Relaxed structures from a DFT study of these cases:
- the reaction Y* + TMEDA(g) → Y(TMEDA)* (TMEDA = tetramethylethylenediamine) at a top Y atom (originally bonded to 3 O and 3 F) on fluorinated bixbyite Y2O3(111), with 3.1 F per nm²
- the reaction Y(TMEDA)* + 3 F* → Y vacancy + YF3(TMEDA)(g) (TMEDA = tetramethylethylenediamine) at a top Y atom (originally bonded to 3 O and 3 F) on fluorinated bixbyite Y2O3(111), with 3.1 F per nm²
- the reaction Y* + 3 F* → Y vacancy + YF3(g) at a top Y atom (originally bonded to 3 O and 3 F) on fluorinated bixbyite Y2O3(111), with 3.1 F per nm²
- the reaction Y* + 3 F* + TMEDA(g) → Y vacancy + YF3(TMEDA)(g) (TMEDA = tetramethylethylenediamine) at a top Y atom (originally bonded to 3 O and 3 F) on fluorinated bixbyite Y2O3(111), with 3.1 F per nm²
- a top Y atom (originally bonded to 3 O and 3 F) carrying 1 TMEDA (TMEDA = tetramethylethylenediamine) on fluorinated bixbyite Y2O3(111), with 3.1 F per nm²

They can include metastable forms and reference structures, such as a clean host or a free molecule. Learned potentials proposed many of the starting structures, and made any amorphous part.

A slab (C6F12H16N2O66Y48), relaxed in r2SCAN+rVV10 with the first 43 atoms held:
150
Lattice="14.9658 0 0 -7.4829 12.9608 0 0 0 27.5" pbc="T T F"
F 4.047 0.017 6.001
F 12.923 3.493 6
F 5.474 9.456 6.006
F 0.049 6.609 6.212
F -1.782 9.61 6.212
F 1.732 9.696 6.212
O 3.622 6.319 6.573
O -3.82 6.661 6.574
O 0.197 12.935 6.573
O 10.936 0.109 6.799
O 9.258 3.16 6.781
O 2.113 3.43 6.799
O 5.593 3.358 6.781
O 7.597 6.435 6.781
O 9.4 9.412 6.8
Y -1.973 5.538 7.064
Y 3.67 8.479 7.064
Y -1.698 11.896 7.064
Y 3.773 2.04 7.223
Y 7.346 2.067 7.154
Y 11.31 2.242 7.223
Y 9.499 5.325 7.154
Y 5.602 5.561 7.154
Y 7.366 8.671 7.223
Y 0 8.637 7.348
Y 1.765 5.469 7.401
Y -3.626 8.694 7.401
Y 1.86 11.75 7.401
Y 0.272 2.369 7.498
Y -5.563 11.536 7.499
Y 5.291 12.004 7.497
O 1.866 0.789 7.745
O 13.347 1.215 7.743
O 7.237 10.947 7.746
O 5.519 0.789 8.097
O 11.52 4.381 8.097
O -0.263 4.499 8.07
O 5.409 7.783 8.095
O 3.713 10.479 8.072
O -3.451 10.934 8.072
O -1.658 7.551 8.281
O 1.77 7.746 8.28
O -0.112 10.617 8.281
O 7.576 2.323 9.298
O 5.683 5.228 9.304
O 9.162 5.404 9.298
O 11.043 1.943 9.467
O 3.639 2.421 9.475
O 7.759 8.589 9.468
O 2.042 5.151 9.618
O -4.036 8.61 9.616
O 1.999 12.158 9.61
O 0.247 2.137 9.721
O -5.748 11.669 9.726
O 5.502 12.1 9.717
Y 2.099 0.931 10.132
Y 13.107 1.353 10.112
Y 7.236 10.671 10.114
Y 5.628 1.342 10.183
Y 10.989 4.205 10.183
Y 5.826 7.409 10.182
Y 0.014 4.317 10.302
Y 7.476 4.321 10.345
Y -3.732 10.786 10.289
Y 3.733 10.803 10.287
Y 9.142 1.232 10.452
Y 3.959 4.419 10.485
Y 1.868 7.289 10.499
Y 9.332 7.302 10.452
Y -2.107 7.686 10.513
Y 0.24 10.952 10.5
O -0.235 6.48 10.881
O 1.975 9.519 10.856
O -1.729 9.913 10.87
O 4.028 0.009 10.982
O 12.938 3.479 10.982
O 5.478 9.46 10.985
O 7.201 0.068 11.171
O 11.315 6.204 11.176
O 3.93 6.688 11.17
O 5.786 3.228 11.381
O 9.271 3.406 11.376
O 7.375 6.328 11.378
O 13.211 0.867 12.364
O 1.637 1.081 12.404
O 7.595 11.001 12.37
O 9.547 0.864 12.542
O 0.283 4.124 12.513
O 9.448 7.829 12.542
O -4.008 10.621 12.496
O 3.744 11.129 12.491
O 3.44 4.259 12.6
O 1.628 7.491 12.79
O -1.841 7.825 12.848
O 0.227 10.665 12.829
Y -0.2 6.243 13.117
Y 2.177 9.638 13.091
Y -1.925 10.034 13.097
Y -1.767 3.172 13.174
Y 5.616 9.847 13.181
Y -3.845 12.899 13.173
Y 3.642 6.433 13.375
Y -3.746 6.594 13.406
Y 0.109 12.923 13.401
Y 7.479 12.954 13.422
Y 11.304 0.154 13.522
Y 9.36 3.067 13.526
Y 5.455 3.327 13.526
Y 7.632 6.571 13.527
Y 9.186 9.704 13.518
Y 1.951 3.098 13.657
O -2.068 5.211 13.837
O 4.007 8.561 13.831
O -1.921 12.157 13.827
O 7.36 2.198 13.906
O 9.391 5.277 13.901
O 5.693 5.501 13.913
O 3.831 1.95 14.067
O 11.356 2.312 14.069
O 7.284 8.677 14.063
F -5.566 11.925 14.345
F -0.122 2.117 14.377
F 1.813 5.37 14.445
F 5.636 11.823 14.38
F -4.003 8.649 14.605
F 2.016 12.073 14.588
H 1.948 0.713 15.88
H 7.065 10.817 16.18
N 7.526 12.876 16.23
H 13.35 1.237 16.35
H -6.176 11.201 16.385
N 1.876 3.16 16.503
H 3.581 1.914 16.619
H -0.075 2.501 16.591
H 0.497 4.747 16.627
C 1.196 0.747 16.672
H 3.903 3.639 16.722
H 2.191 5.232 16.709
C 7.778 11.491 16.657
H 5.523 12.497 16.655
C 13.729 0.331 16.822
C 0.879 2.201 17.013
C 3.212 2.851 17.029
C 1.476 4.476 17.021
H 1.658 0.274 17.549
H 7.678 11.392 17.748
H 13.812 0.497 17.905
H 0.804 2.316 18.107
H 3.203 2.811 18.129
H 1.424 4.455 18.12

A slab (C6F12H16N2O66Y48), relaxed in r2SCAN+rVV10 with the first 43 atoms held:
150
Lattice="14.9658 0 0 -7.4829 12.9608 0 0 0 27.5" pbc="T T F"
F 4.047 0.017 6.001
F 12.923 3.493 6
F 5.474 9.456 6.006
F 0.049 6.609 6.212
F -1.782 9.61 6.212
F 1.732 9.696 6.212
O 3.622 6.319 6.573
O -3.82 6.661 6.574
O 0.197 12.935 6.573
O 10.936 0.109 6.799
O 9.258 3.16 6.781
O 2.113 3.43 6.799
O 5.593 3.358 6.781
O 7.597 6.435 6.781
O 9.4 9.412 6.8
Y -1.973 5.538 7.064
Y 3.67 8.479 7.064
Y -1.698 11.896 7.064
Y 3.773 2.04 7.223
Y 7.346 2.067 7.154
Y 11.31 2.242 7.223
Y 9.499 5.325 7.154
Y 5.602 5.561 7.154
Y 7.366 8.671 7.223
Y 0 8.637 7.348
Y 1.765 5.469 7.401
Y -3.626 8.694 7.401
Y 1.86 11.75 7.401
Y 0.272 2.369 7.498
Y -5.563 11.536 7.499
Y 5.291 12.004 7.497
O 1.866 0.789 7.745
O 13.347 1.215 7.743
O 7.237 10.947 7.746
O 5.519 0.789 8.097
O 11.52 4.381 8.097
O -0.263 4.499 8.07
O 5.409 7.783 8.095
O 3.713 10.479 8.072
O -3.451 10.934 8.072
O -1.658 7.551 8.281
O 1.77 7.746 8.28
O -0.112 10.617 8.281
O 7.577 2.322 9.292
O 5.705 5.236 9.293
O 9.167 5.407 9.294
O 11.049 1.947 9.463
O 3.645 2.411 9.462
O 7.751 8.599 9.471
O 2.034 5.141 9.606
O -4.039 8.622 9.613
O 2.009 12.144 9.617
O 0.252 2.144 9.721
O -5.748 11.666 9.73
O 5.496 12.101 9.729
Y 2.104 0.924 10.117
Y 13.11 1.36 10.112
Y 7.228 10.671 10.146
Y 5.635 1.332 10.185
Y 10.992 4.213 10.185
Y 5.816 7.428 10.196
Y 0.001 4.321 10.291
Y 7.481 4.324 10.34
Y -3.731 10.795 10.293
Y 3.747 10.789 10.312
Y 9.145 1.232 10.43
Y 3.979 4.414 10.429
Y 9.323 7.308 10.439
Y 1.869 7.255 10.49
Y -2.123 7.703 10.501
Y 0.256 10.947 10.503
O -0.255 6.493 10.863
O 1.979 9.48 10.863
O -1.721 9.928 10.874
O 4.029 0.011 10.992
O 12.943 3.489 10.986
O 5.482 9.471 11.037
O 3.922 6.666 11.147
O 7.21 0.055 11.164
O 11.309 6.215 11.166
O 5.798 3.219 11.367
O 9.275 3.413 11.365
O 7.373 6.333 11.366
O 13.232 0.911 12.354
O 1.644 1.073 12.371
O 7.59 11.009 12.399
O 9.548 0.881 12.508
O 0.284 4.169 12.51
O 3.459 4.227 12.512
O 9.438 7.84 12.523
O -4.001 10.629 12.508
O 3.7 11.108 12.544
O 1.619 7.391 12.831
O -1.866 7.844 12.839
O 0.264 10.656 12.86
Y -0.274 6.267 13.085
Y 2.182 9.55 13.069
Y -1.91 10.055 13.096
Y -1.753 3.175 13.186
Y -3.85 12.895 13.19
Y 5.604 9.858 13.315
Y 0.001 0.012 13.427
Y 3.651 6.35 13.374
Y -3.776 6.605 13.398
Y 0.129 12.94 13.404
Y 11.294 0.184 13.5
Y 1.974 3.084 13.525
Y 9.362 3.078 13.514
Y 5.462 3.306 13.517
Y 7.626 6.571 13.511
Y 9.184 9.708 13.516
O -2.105 5.216 13.811
O 4.022 8.471 13.756
O -1.909 12.173 13.81
O 7.366 2.201 13.888
O 9.379 5.284 13.89
O 5.704 5.472 13.897
O 3.813 1.958 14.07
O 11.358 2.332 14.053
O 7.304 8.667 14.083
F 5.635 11.955 14.316
F -0.032 2.155 14.393
F -5.597 11.919 14.369
F 2.063 5.124 14.627
F -4.035 8.628 14.614
F 2.006 12.303 14.686
H 3.354 8.919 16.009
H 3.181 10.696 15.999
H 7.486 10.825 15.995
H 12.995 0.937 16.328
H 5.447 7.9 16.297
N 5.14 9.964 16.26
N 7.396 12.901 16.3
H 1.601 1.201 16.369
C 3.696 9.849 16.463
H 4.965 11.995 16.549
H -5.528 12.44 16.542
H -0.576 1.927 16.702
H 6.867 8.848 16.708
C 7.07 11.514 16.738
C 1.253 0.264 16.808
C 13.954 0.942 16.848
C 5.788 8.786 16.834
C 5.584 11.19 16.933
H 3.438 9.842 17.535
H 7.6 11.315 17.68
H 1.242 0.376 17.903
H 13.778 0.792 17.923
H 5.547 8.678 17.905
H 5.364 11.113 18.012
